Task: estimate the r2SCAN result for rhombohedral Lu₃O₆Sc (space group R3̄) (at a temperature of 600 K).
Answer: lattice contribution to the thermal conductivity 6.0 W/m-K, κ_lat without phonon-isotope scattering 6.0 W/m-K, lattice contribution to the thermal conductivity with 100 nm grains 3.7 W/m-K, lattice contribution to the thermal diffusivity 2.1 mm²/s, isochoric heat capacity Cv 2.91 MJ/(m³ K) and anharmonic phonon line width in % of frequency (heat-capacity-weighted average) 3.2

Q: What does r2SCAN give for cubic Ga₄Mn (space group Im3̄m)?
A: The net spin moment is 0.00 Bohr magnetons per atom.

Task: estimate the r²SCAN + SOC result for hexagonal BaCuP (space group P6₃/mmc) (remark: The undoped crystal's own electrons and holes change the coefficient by 10 μV/K or more up to 10²⁰ per cm³ at 300 K, up to 10²¹ at 600 K and up to 10²¹ at 900 K, and the second set's often at heavier doping and lower temperature too. Those values, of which some even have their sign reversed, hang on the overlap, and on giving electrons and holes the same relaxation time. r2SCAN can close a real gap. HSE06 gives these bands no gap).
Answer: Seebeck coefficient S_a of the undoped material at 300 K 6 μV/K, Seebeck coefficient S_a of the undoped material at 600 K 12 μV/K, Seebeck coefficient S_a of the undoped material at 900 K 18 μV/K, Seebeck tensor component S_cc at 300 K without doping -37 μV/K, Seebeck tensor component S_cc at 600 K without doping -68 μV/K and Seebeck tensor component S_cc at 900 K without doping -90 μV/K

Q: What does r²SCAN+rVV10 give for RbBiS2 (space group R-3m)?
A: The maximum phonon frequency is 269 1/cm, the ω_LO,max at Γ is 269 1/cm, the average phonon frequency ⟨ω⟩ is 132 1/cm, the Debye temperature θ_D from the average phonon frequency is 254 K, the largest frequency gap in the phonon band structure is 0 1/cm and the zero-point energy (ZPE) is 24.6 meV/atom.

Q: What does HSE06 + SOC give for hole-type charge carriers in vacancy-ordered double perovskite cesium hexachlorozirconate?
A: The (PF/τ)_max (300 K) is 26 ×10¹⁰ W/(m K² s), the (PF/τ)_max (600 K) is 41 ×10¹⁰ W/(m K² s) and the (PF/τ)_max (900 K) is 46 ×10¹⁰ W/(m K² s).

Task: estimate the HSE06 + SOC result for hole-type charge carriers in monoclinic BaS₂ (barium disulfide) (space group C2/c).
Answer: thermoelectric power at 600 K and a carrier density of 1e+18 cm⁻³ 757 μV/K, thermoelectric power at 600 K and a carrier density of 1e+19 cm⁻³ 559 μV/K, thermoelectric power at 600 K and a carrier density of 1e+20 cm⁻³ 362 μV/K and thermoelectric power at 600 K and a carrier density of 1e+21 cm⁻³ 174 μV/K

Q: What does r²SCAN+U give for rhombohedral CoF₆Pd (space group R3̄)?
A: The constant-volume specific heat capacity at 298 K is 0.584 J/g·K.

Q: What does HSE06 + SOC give for orthorhombic HfN₄Zr₂ (space group Cmcm)?
A: The undoped electrical conductivity over relaxation time at 600 K is 0.0058 ×10¹⁸ per Ω m s and the undoped electrical conductivity over relaxation time at 900 K is 0.11 ×10¹⁸ per Ω m s.